MS2 predicts that HfZrTiS3Se3 (R3, no. 146) (remark: doubtful: it includes the strain energy of another functional's geometry) has an energy of mixing from Zr2TiS3Se3 and Hf2TiS3Se3 in the R3 structure of 0.010 meV/atom.